First-principles data

As2In6NPSb2 (No. 8), +2.4% (001) biaxial strain, out-of-plane dimension fixed / LDA / electronic DOS in a window of about ±0.4 eV centered on the Fermi energy 0.158 states/eV per atom